Q: What does DFT (r2SCAN) give for Al4Co3 in R-3m (remark: the magnetic order is undecided)?
A: The largest atomic moment is 0.51 μB, the magnetisation is 0.00 T, the size of the spin polarisation at Fermi level is 0.00 % and the lead of parallel spins over the best other order is -1 meV per magnetic atom.

Q: What does HSE06+D3 give for CuLuS2 in P3m1?
A: The calculated least direct gap is 3.24 eV, the density is 6.63 g/cm³ and the energy above competing phases is -8 meV/atom.

Task: estimate the r2SCAN+rVV10 result for Ba4VN4 in P-1.
Answer: lattice thermal conductivity along a at 300 K by the Boltzmann equation in r2SCAN 1.38 W/(m K), lattice thermal conductivity along b at 300 K by the Boltzmann equation in r2SCAN 1.25 W/(m K), lattice thermal conductivity along c at 300 K by the Boltzmann equation in r2SCAN 1.14 W/(m K), free path beyond which half of the heat is carried at 300 K by the Boltzmann equation in r2SCAN 13.6 nm, mean lattice thermal conductivity with one isotope of each element at 300 K by the Boltzmann equation in r2SCAN 1.29 W/(m K) and share of the heat-carrying phonons' scattering that is by four-phonon collisions at 300 K by the Boltzmann equation in r2SCAN 8.1 %

Task: estimate the r2SCAN+rVV10 result for ZnLa3N in Pnma.
Answer: density 6.46 g/cm³, energy above competing phases -34 meV/atom, cohesive energy 4.65 eV/atom and states at Fermi level 0.39 per eV per atom

Task: estimate the DFT (r2SCAN) result for Li2MnSnO4 in Pc.
Answer: volume 12 Å³/atom

Q: What does AMSET without the carriers' screening of phonons (r2SCAN's bands fitted to HSE06's, with spin-orbit coupling) give for chalcopyrite-type ZnGeP2?
A: The mobility with 10¹⁹ holes per cm³ at 300 K by AMSET is 123 cm²/(V s).

Task: estimate the r2SCAN+rVV10 result for SnPdSe3 in C2/m.
Answer: shear modulus 13 GPa and Young's modulus 33 GPa

Q: What does r2SCAN+rVV10 give for a (01-12) slab of α-Al2O3?
A: The surface energy is 2.2 J/m2.
In the lab, Al2O3 (R-3c) shows a mean surface energy of 1 J/m² (from equilibrium with liquid nickel, sessile drop).

Task: estimate the DFT (r2SCAN) result for Ta2Bi24O41 in P222.
Answer: density 9.05 g/cm³, energy above competing phases 27 meV/atom and cohesive energy 4.26 eV/atom

Q: What does hybrid DFT (HSE06) give for Cu2BeGeS4 in I-4?
A: The calculated least direct gap is 2.45 eV, the density is 4.03 g/cm³ and the energy above competing phases is -13 meV/atom.

Task: estimate the hybrid DFT (HSE06) result for ordered Mg0.8Cd0.2Se in R3m.
Answer: calculated least direct gap 2.65 eV

Task: estimate the DFT (r2SCAN) result for a (1 0 1) slab of Y2BaTe4 in Pnma.
Answer: surface energy 0.6 J/m2

Q: What does DD-r2SCANH with spin-orbit coupling give for RhAsS in P213?
A: The calculated band gap is 1.7 eV.
As measured, RhAsS (phase not stated) has a band gap of 1.2 eV.

Q: What does hybrid DFT (HSE06) give for ThCu2Ba2S5 in C2/m?
A: The lattice thermal conductivity along a at 300 K by the Boltzmann equation in HSE06 is 1.22 W/(m K), the lattice thermal conductivity along b at 300 K by the Boltzmann equation in HSE06 is 2.03 W/(m K), the lattice thermal conductivity along c at 300 K by the Boltzmann equation in HSE06 is 1.33 W/(m K), the free path beyond which half of the heat is carried at 300 K by the Boltzmann equation in HSE06 is 19.1 nm, the mean lattice thermal conductivity with one isotope of each element at 300 K by the Boltzmann equation in HSE06 is 1.53 W/(m K) and the share of the heat-carrying phonons' scattering that is by four-phonon collisions at 300 K by the Boltzmann equation in HSE06 is 14.0 %.

Q: What does DFT (r2SCAN) give for SNAS (NbAl3Sr3Si2O14)?
A: The shear modulus is 56 GPa and the Young's modulus is 143 GPa.

Task: estimate the DFT (r2SCAN) result for GaLiSi in F-43m.
Answer: lattice thermal conductivity along a at 300 K by the Boltzmann equation in r2SCAN 12.06 W/(m K), lattice thermal conductivity along b at 300 K by the Boltzmann equation in r2SCAN 12.06 W/(m K), lattice thermal conductivity along c at 300 K by the Boltzmann equation in r2SCAN 12.06 W/(m K), free path beyond which half of the heat is carried at 300 K by the Boltzmann equation in r2SCAN 102.5 nm, mean lattice thermal conductivity with one isotope of each element at 300 K by the Boltzmann equation in r2SCAN 12.21 W/(m K) and share of the heat-carrying phonons' scattering that is by four-phonon collisions at 300 K by the Boltzmann equation in r2SCAN 5.6 %

Task: estimate the DFT (r2SCAN) result for Cu2La3 in R-3 (remark: the magnetic order is undecided).
Answer: magnetic moment 0.1 μB/atom

Q: What does DFT (r2SCAN) give for Sn4Rh6Ac in P-6m2?
A: The magnetic moment is 0.0 μB/atom.

Q: What does the RPA on the volume (on r2SCAN's orbitals) give for ordered Hf0.5Ti0.5N in R-3m?
A: The volume by the RPA is 10.60 Å³ per atom.

Q: What does DFT (r2SCAN) give for a (1 0 1) slab of pyroxene-type GaBiO3?
A: The surface energy is 0.7 J/m2.

Q: What does r2SCAN+rVV10 give for ordered Bi2Te2.5S0.5 in Cm?
A: The volume is 34 Å³/atom.

Task: estimate the hybrid DFT (HSE06) result for ordered Sr0.75Ca0.25O in I4/mmm.
Answer: calculated band gap 4.9 eV

Q: What does DFT (r2SCAN) give for Al4Ta2Ca in I4/mmm?
A: The magnetic moment is 0.0 μB/atom.

Task: estimate the DFT (r2SCAN) result for Sr3GeO5 in I4cm.
Answer: density 5.18 g/cm³, energy above competing phases 24 meV/atom and cohesive energy 5.38 eV/atom